{"formula": "the fcc Rh(111) / 4 atomic planes of hcp Ti(0001) / fcc Rh(111) junction", "case": "listed from the bottom up, matched at 16:13:16 surface cells, strained by up to 1%, each crystal's close-packed rows turned from the last one's by 14° then 14°, the two leads aligned", "xc": "PBEsol", "remark": "the same calculation in r2SCAN missed its lab check; an idealized interface", "Wad (Ti/upper Rh) [J/m2]": 5.70}
{"formula": "Br-covered Al(111) at a coverage of 4.8 Br atoms/nm², starting from the clean surface", "case": "removal of one surface atom as AlBr(g), 0.83 nm² supercell", "xc": "rev-vdW-DF2//r2SCAN+rVV10", "remark": "not checked against measurements; a rebuilt layer, which a real surface needn't reach; an upper bound", "energy cost of removal at the easiest site found, with any ligands abstracted from the surface [eV]": 1.89}
{"formula": "a-In–Ga–Zn–O with cation ratio In:Ga:Zn = 1:1:4", "case": "In atom (neighbours O at 2.13, 2.19, 2.21 and 2.33 Å; H at 1.80 Å; nearest metal Zn at 3.07 Å; 1.8 Å from the defect) at interstitial H (charge -1; as H on metal; nearest metals In at 1.8 Å, In at 2.0 Å, Zn at 3.0 Å, Zn at 3.0 Å and Zn at 3.2 Å)", "xc": "LAK on r2SCAN geometries", "remark": "such values missed their lab check, which had only other elements; a learned potential made the glass; usually not the lowest form at this charge; includes a lasting rearrangement of the glass", "quadrupole coupling constant C_Q of ¹¹⁵In [MHz]": 366, "ηQ": 0.76}
{"formula": "HfI4 on H-terminated Si0.5Ge0.5(100)-(2×1), with one H per dimer atom", "case": "molecularly adsorbed at 0.82 per nm²", "xc": "r2SCAN+rVV10", "remark": "one random arrangement of the alloy", "deformation energy of the surface [eV]": 0.04, "energy cost of distorting the adsorbate from its free geometry to its adsorbed geometry [eV]": 0.14, "E_int between the deformed adsorbate and surface [eV]": -0.71, "nonlocal vdW term of the adsorption energy [eV]": -0.47, "change in zero-point energy upon adsorption [eV]": 0.01, "highest harmonic vibrational frequency of the adsorbate [1/cm]": 212}
{"formula": "nitrided SiO2 film on the polar 4H-SiC surfaces", "case": "O atom (bonded to 3 Si at 1.75 to 1.83 Å; 4.5 Å from the defect's centre; 3.3 Å into the amorphous SiO2 from the interface at the Si face (0001) of 4H-SiC) at an O vacancy (charge +2; 5.4 Å into the amorphous SiO2 from the interface at the Si face (0001) of 4H-SiC) in a stack", "xc": "r2SCAN ΔSCF on HSE06 geometries", "remark": "atoms' shifts narrowly missed their lab check; one small model of the interface; atoms move off their sites", "O 1s BE shift vs. the same atom without the defect [eV]": 2.91}
{"formula": "near-interface H_i at the GaN(0001)/Al2O3 interface", "case": "interface 2: Al2O3 on the (000-1) N-terminated face of GaN, site 5.1 Å into the GaN, bonded to 1 N at q = +1, to 3 Ga at q = -1", "xc": "HSE06", "remark": "one site in one model; one charge is only metastable; this method missed its lab check", "+1/0 trap level above the GaN valence band edge [eV]": 3.79, "depth of the (+1/0) level below the GaN conduction band minimum [eV]": -0.58, "E(+1/0) − EV, with EV of amorphous Al2O3 [eV]": 5.28, "Ec − E(+1/0), amorphous Al2O3 [eV]": 0.16}
{"formula": "clean Cu(111)", "case": "reaction [C4H9O3P]H* + RuO4 → [C4H9O3P]ORuO2(OH)* at a full inhibitor layer of butylphosphonic acid (bound by BuPO3H2 → PC4H10O3* + ½ H2; 5.4 per nm²), surface cell area 1.48 nm²", "xc": "r2SCAN+rVV10", "remark": "not checked against measurements", "apparent activation energy relative to the separated reactants [eV]": 0.53, "adsorbed-product state energy with respect to the isolated reactants [eV]": -1.59}
{"formula": "the reaction H2* → 2 H* on Ru(10-15) precovered with 11.8 O per nm²", "case": "1.35 nm² cell", "xc": "RPBE//rev-vdW-DF2", "remark": "the search may have missed a lower arrangement of the layer; no saddle, and the path may rise further; the reactant is unbound in this method, so this means little", "E_max(proposed path) − E(adsorbed reactant) [eV]": 0.12}
{"formula": "elementary step CH3C(CH2)(CH3)N* + * → CH3C(CH2)CH3* + N* on Al3Ta(110) with Al termination", "xc": "rev-vdW-DF2", "stretched C-N bond length in the TS geometry (bond breaking) [Å]": 2.31, "magnitude of the imaginary vibrational wavenumber at the saddle point, slab kept rigid [1/cm]": 170, "Bader charge on the adsorbate in the transition state (net) [e]": -2.23, "zero-point energy contribution to the forward activation barrier [eV]": -0.05}
{"formula": "pristine (010) facet of Pnma NiSi (smallest lattice constant b)", "case": "reacted SiMeCl3 (split into CH3Cl2Si (on Ni and Si) and Cl (on Si)), adsorbed at an areal density of 0.89/nm²", "xc": "r2SCAN on r2SCAN+rVV10 geometries", "remark": "the thin slab distorts; the surface is metastable, as it has a lower form; other products may be lower", "WF after adsorption [eV]": 4.61}
{"formula": "gas-phase reaction AuCl(PMe3) → AuCl + PMe3", "xc": "a collision-limit estimate on PBE0-D3(BJ)", "remark": "not checked against measurements", "upper limit of log10 k∞ (k∞ in s⁻¹) at 200 °C": -15.0, "upper limit of log10 k∞ (k∞ in s⁻¹) at 300 °C": -9.3, "upper limit of log10 k∞ (k∞ in s⁻¹) at 400 °C": -5.2}
{"formula": "clean W(110)", "case": "MoCl5 adsorbed on a full inhibitor layer of butylphosphonic acid (bound by BuPO3H2 → PC4H10O3* + ½ H2; 5.4 per nm²), surface cell area 1.48 nm²", "xc": "transition-state theory on rev-vdW-DF2//r2SCAN+rVV10", "remark": "not checked against measurements; each molecule is taken to wait as the bound ion; the adsorbed precursor is ionized, so this holds only at about one per cell; with estimated vibrations", "molecular desorption activation energy from the local Arrhenius slope at 400 °C [eV]": 1.57, "log10 of the molecular desorption rate constant in s⁻¹ at 250 °C": 1.7, "log10 of the molecular desorption rate constant in s⁻¹ at 400 °C": 5.1, "log10 of the molecular desorption rate constant in s⁻¹ at 550 °C": 7.2}
{"formula": "the gas-phase reaction Ga(tBu)3 + HF → Ga(tBu)2F + isobutane", "xc": "PBE0-D3(BJ)", "remark": "not checked against measurements; the barrier from the reactants' complex may be much higher", "Δ‡H (one step, 298 K, from separated reactants) [kJ mol⁻¹]": 4.5, "ΔS^‡ of the elementary step at 298 K and 1 bar, vs. separated reactants [J/(mol K)]": -143}
{"formula": "orthorhombic ScPtZn", "sg": "No. 63", "case": "crystal structure from r2SCAN, cell edges a, c, b in order of increasing length", "xc": "r2SCAN + Boltzmann transport with a constant mean free path", "remark": "this method missed its lab check; a component's sign depends on the scattering that is assumed; the bands' parts of the mean Hall coefficient nearly cancel, so unequal scattering could change even its sign", "ordinary low-field Hall coefficient RH for B ∥ a at 295 K (negative for electrons) [×10⁻¹⁰ m³/C]": -0.138, "weak-field ordinary Hall coefficient at 295 K with the magnetic field along the b axis [×10⁻¹⁰ m³/C]": 0.905, "low-field ordinary Hall coeff. (295 K, B ∥ c, n-type negative) [×10⁻¹⁰ m³/C]": -0.095, "direction-averaged initial slope dρ_H/dB of the ordinary Hall resistivity at 295 K (negative if electron-like) [×10⁻¹⁰ m³/C]": 0.224}
{"formula": "gaseous WO2H(OiPr)", "case": "name: hydrido(isopropoxo)dioxotungsten", "xc": "ωB97X-D3(BJ)", "W Hirshfeld charge [e]": 0.79, "Hirshfeld charge of each terminal oxygen attached directly to the central tungsten [e]": -0.35, "Hirshfeld charge on the terminal H atom bonded to the central W [e]": -0.08, "Hirshfeld charge of the isopropoxy group [e]": -0.02}
{"formula": "a-In–Ga–Zn–O with cation ratio In:Ga:Zn = 1:2:1", "case": "Zn atom (bonded to 4 O; to 5 O without the defect; 3.63 Å from the defect) at an O vacancy holding two H (charge +2; as one H on metal and a hydroxyl; the missing O was bonded to 1 In, 2 Ga and 1 Zn; nearest metals Ga at 1.7 Å, Ga at 2.2 Å, In at 2.4 Å, Zn at 2.5 Å and Zn at 3.6 Å)", "xc": "LAK on r2SCAN geometries", "remark": "such values missed their lab check; a learned potential made the glass; the sign means little, as η is near 1", "⁶⁷Zn quadrupole coupling constant (C_Q) [MHz]": 31.9}